* monoclinic HfO₂ (space group P2₁/c, #14), Ta_Hf-Zr_Hf complex, charge -1, spin 1, about C1 symmetry, nucleus: Ta with 7 O at 2.10 to 2.26 Å, part of the defect and with the most spin: DD-PBE0 on HSE06 geometries (remark: transition-metal guests' couplings missed their lab check; much of the isotropic part may be the PAW potential's error; the PAW potential made test molecules' isotropic parts too large; the orbital term is left out, and may be large; the isotropic part lacks core polarization) ¹⁸¹Ta isotropic hyperfine constant a -483 MHz